Simulation summary

SOGGA gives Sn2CrTiO8 in #71 (remark: doubtful: the cell and its end members may not have kept one structure) a formation energy referenced to the Cmmm phases of CrSnO4 and TiSnO4 of 20.37 meV atom⁻¹.